Within transition-state theory on r2SCAN+rVV10, the reaction OH* + MeSO3H → O3SMe* + H2O (MeSO3H = methanesulfonic acid) on amorphous SiO2 surface with an OH density of 4.1 nm⁻² (in-plane cell area 1.45 nm², pressure of the gas 10 Pa) (remark: not checked against measurements; one patch of a glass that a learned potential made; the slab has a lower form) is found to have a Arrhenius activation energy of desorption of the gaseous product (250 °C) of 0.33 eV, a log10 of the prefactor of desorption of the gaseous product in s⁻¹ (250 °C) of 15.0 and a log10 of the rate constant of desorption of the gaseous product in s⁻¹ (250 °C) of 11.9. Within transition-state theory on HSE06-D3(BJ)//r2SCAN+rVV10, the reaction C2H3O2* + H2 → AcOH + H* at a full inhibitor layer of acetic acid (bound by AcOH + OH* → C2H3O2* + H2O; 6.7 per nm²) on amorphous HfO2 surface with an OH density of 6.7 nm⁻² (in-plane cell area 1.19 nm², pressure of the gas 10 Pa) (remark: r2SCAN+rVV10 missed its lab check on layers' densities and losses; one patch of a glass that a learned potential made; with estimated vibrations) is found to have a Arrhenius activation energy of desorption of the gaseous product (250 °C) of 0.56 eV and a log10 of the rate constant of desorption of the gaseous product in s⁻¹ (250 °C) of 11.4. The reaction O-H* + Ru(EtCp)2 → O-Ru(EtCp)* + EtCpH (Ru(EtCp)2 = bis(ethylcyclopentadienyl)ruthenium) at a full inhibitor layer of (dimethylamino)trimethylsilane (bound by SiMe3(NMe2) + H* → SiC3H9* + C2H7N; 2.7 per nm²), less one molecule per cell, on amorphous Al2O3 surface with an OH density of 7.2 nm⁻² (in-plane cell area 1.11 nm², pressure of the gas 10 Pa) was studied in transition-state theory on optB88-vdW//r2SCAN+rVV10 (remark: not checked against measurements; one patch of a glass that a learned potential made; the slab has a lower form; with estimated vibrations), where its Arrhenius activation energy of desorption of the gaseous product (250 °C) equals 1.21 eV and its log10 of the rate constant of desorption of the gaseous product in s⁻¹ (250 °C) equals 8.5. Within transition-state theory on r2SCAN+rVV10, the reaction C5H7O2* + H2O → Hacac + OH* at a full inhibitor layer of acetylacetone (enol) (bound by Hacac + NH2* → C5H7O2* + NH3; 3.4 per nm²) on amorphous Si3N4, surface groups: 4.3 NH2/nm² + 4.3 NH/nm² (in-plane cell area 1.16 nm², pressure of the gas 10 Pa) (remark: this method missed its lab check on layers' densities and losses; its edge-sharing tetrahedra may be unusually reactive; one patch of a glass that a learned potential made; the slab has a lower form) is found to have a Arrhenius activation energy of desorption of the gaseous product (250 °C) of 0.54 eV, a log10 of the prefactor of desorption of the gaseous product in s⁻¹ (250 °C) of 17.8 and a log10 of the rate constant of desorption of the gaseous product in s⁻¹ (250 °C) of 12.6.